r²SCAN run on YPd5Al2 (I4/mmm) finished: interband ε2 (3 eV) = 17, interband ε2 (5 eV) = 6.7
r²SCAN run on Nb3C2S (P63/mmc) finished: interband ε2 (0.5 eV) = 59, interband ε2 (0.75 eV) = 65, interband ε2 (1 eV) = 65, interband ε2 (1.25 eV) = 55, interband ε2 (1.5 eV) = 48, interband ε2 (2 eV) = 23